Computed values

| formula | case | theory | remark | result |
|---|---|---|---|---|
| vapor-phase HCHO addition to MoO2Br2 producing Mo(HCOO)(OH)Br2 | - | ωB97X-D3(BJ) | - | H-C distance (broken bond, in the product) 3.49 Å; H-C Mayer bond order (broken bond, in the product) 0.00; H-O distance (new bond in the product) 0.97 Å; H-O Mayer bond order (new bond in the product) 0.94; C-O distance (new bond in the product) 1.24 Å; C-O Mayer bond order (new bond in the product) 1.52 |
| transition state of the gas-phase protolysis Al(CH3CH(CH3)O)(CH3)2 + HCOOH → Al(CH3CH(CH3)O)(HCOO)(CH3) + CH4 | on the singlet surface | ωB97X-D3(BJ) | - | H-C distance (forming bond) 1.50 Å; H-C Mayer bond order (forming bond) 0.38 |
| the reactant complex of the gas-phase reaction Al(CH3)3 + Si(NH2)(OSiH3)3 → Al(NHSi(OSiH3)3)(CH3)2 + CH4 | singlet; second reactant: a molecular model of an amino group on oxide; surface modeled: silicon oxynitride | ωB97X-D3(BJ) | - | H-C distance (bond that the reaction forms) 2.94 Å; H-C Mayer bond order (bond that the reaction forms) 0.00 |
| transition state for the gas-phase protolysis reaction Ga(C2H5)3 + HI → Ga(C2H5)2I + C2H6 | on the singlet surface | ωB97X-D3(BJ) | - | H-C distance (forming bond) 1.71 Å; H-C Mayer bond order (forming bond) 0.16 |
| transition state of the gas-phase protolysis Ir(C2H4)2Cp + CH3OH → Ir(C2H4)2(CH3O) + CpH | on the singlet surface | ωB97X-D3(BJ) | - | H-C distance (forming bond) 1.25 Å; H-C Mayer bond order (forming bond) 0.63 |
| transition state of the gas-phase reaction Al(CH3CH(CH3)O)(CH3)2 + SiF(OH)(OSiH3)2 → Al(OSiF(OSiH3)2)(CH3CH(CH3)O)(CH3) + CH4 | singlet path; second reactant: a molecular model of a silanol beside a fluoride; surface modeled: silica | ωB97X-D3(BJ) | - | H-C distance (forming bond) 1.52 Å; H-C Mayer bond order (forming bond) 0.36 |
| transition state of the gas-phase reaction MoH2Cp2 + Si(NH2)4 → MoH2(NHSi(NH2)3)Cp + CpH | singlet path; second reactant: a molecular model of an amino group; surface modeled: silicon nitride | ωB97X-D3(BJ) | another of the model's groups binds in the highest saddle, which may lie too low | H-C distance (forming bond) 1.32 Å; H-C Mayer bond order (forming bond) 0.57 |
| the gas-phase reaction RuCp2 + Si(OH)4 → Ru(OSi(OH)3)Cp + CpH | second reactant: a molecular model of a silanol, in a model with no Si-H; surface modeled: silica | ωB97X-D3(BJ) | - | H-C distance (new bond in the second product) 1.11 Å; H-C Mayer bond order (new bond in the second product) 0.92 |
| product complex of the gas-phase reaction RuCp2 + Si(NH2)4 → Ru(NHSi(NH2)3)Cp + CpH | singlet; second reactant: a molecular model of an amino group; surface modeled: silicon nitride | ωB97X-D3(BJ) | - | H-C distance (bond that the reaction forms) 1.10 Å; H-C Mayer bond order (bond that the reaction forms) 0.90 |
| transition state for the gas-phase protolysis reaction Ir(CH2CHCH2)(CO)3 + HCl → IrCl(CO)3 + CH3CHCH2 | on the singlet surface | ωB97X-D3(BJ) | - | H-C distance (forming bond) 1.43 Å; H-C Mayer bond order (forming bond) 0.41 |
| transition state of the gas-phase reaction Ru(EtCp)2 + Si(NH2)4 → Ru(NHSi(NH2)3)(EtCp) + EtCpH | singlet path; second reactant: a molecular model of an amino group; surface modeled: silicon nitride; EtCpH: 1-ethylcyclopentadiene | ωB97X-D3(BJ) | another of the model's groups binds in the highest saddle, which may lie too low | H-C distance (forming bond) 1.32 Å; H-C Mayer bond order (forming bond) 0.58 |
| transition state of the gas-phase silylation Ti(N(CH3)2)3Cp + SiH4 → Ti(N(CH3)2)3(SiH3) + CpH | on the singlet surface | ωB97X-D3(BJ) | - | H-C distance (forming bond) 1.34 Å; H-C Mayer bond order (forming bond) 0.46 |
| product complex of the gas-phase silylation MoCp(CO)2(NO) + SiH4 → Mo(SiH3)(CO)2(NO) + CpH | S = 0 | ωB97X-D3(BJ) | - | H-C distance (bond that the reaction forms) 1.10 Å; H-C Mayer bond order (bond that the reaction forms) 0.94 |
| reactant complex of the gas-phase reaction Hf(CH3O)(MeCp)2(CH3) + C6H5OH → Hf(OC6H5)(CH3O)(MeCp)(CH3) + MeCpH | singlet; second reactant: a molecular model of a phenolic hydroxyl; surface modeled: an oxidised carbon mask, or a resist; MeCpH: 1-methylcyclopentadiene | ωB97X-D3(BJ) | - | H-C distance (bond that the reaction forms) 3.05 Å; H-C Mayer bond order (bond that the reaction forms) 0.00 |
| pre-reaction complex of the gas-phase protolysis Zn(C2H5)2 + (CH3)2NNH2 → Zn(CH3N(CH3)NH)(C2H5) + C2H6 | S = 0 | ωB97X-D3(BJ) | - | H-C distance (bond that the reaction forms) 2.51 Å; H-C Mayer bond order (bond that the reaction forms) 0.02 |
| transition state of the gas-phase reaction Hf(MeCp)2(CH3)2 + B(OH)(OSiH3)2 → Hf(OB(OSiH3)2)(MeCp)(CH3)2 + MeCpH | singlet path; second reactant: a molecular model of boron's hydroxyl; surface modeled: silica; MeCpH: 1-methylcyclopentadiene | ωB97X-D3(BJ) | - | H-C distance (forming bond) 1.37 Å; H-C Mayer bond order (forming bond) 0.54 |